According to ωB97M-V/C-PCM//B3LYP-D4 with no outer waters, the reaction [In(H2O)6]³⁺ + CH3S⁻ ⇌ [In(CH3S)(H2O)5]²⁺ + H2O in aqueous solution (ligand, in any protonation state: methanethiolate) (remark: the same calculation in ωB97M-V/SMD missed its lab check) has a log10 of the binding constant at 25 °C of 29.2.